Calculated properties

Q: What does HSE06 give for AcRuO4Cl (space group C2/m)?
A: The calculated band gap is 2.35 eV.

Task: estimate the r2SCAN result for tetragonal NbNiRuGa (space group I-4m2, tetragonal).
Answer: resistivity times mean free path along worst axis 88.9 ×10⁻¹⁶ Ω m²

Q: What does r2SCAN give for LaCo6Ge6 (space group P6/mmm)?
A: The log moment slope with log volume is 5.13 and the hydrostatic bulk modulus is 123 GPa.

Q: What does r2SCAN give for Sc3HfFe8 (space group R3m)?
A: The nearest neighbours (Fe–Fe) is 2.48 Å, the nearest neighbours (Hf–Fe) is 2.90 Å and the nearest neighbours (Sc–Fe) is 2.90 Å.